r²SCAN gives an O atom (bonded to 2 In and 2 Zn; 3.01 Å from the defect) at an O vacancy holding one H (charge -1; as H on metal; the missing O was bonded to 2 In and 1 Ga; nearest metals In at 1.6 Å, In at 2.0 Å, In at 2.9 Å, In at 3.5 Å and Ga at 3.5 Å) in amorphous InGaZnO₄ with a low mass density of 5.24 g cm⁻³ (remark: such values missed their lab check; a learned potential made the glass; metals trap two of the electrons, and in HSE06 such forms are almost never as stable as charge +1) a C_Q (e²qQ/h) of ¹⁷O of 3.73 MHz and a η_Q of 0.56.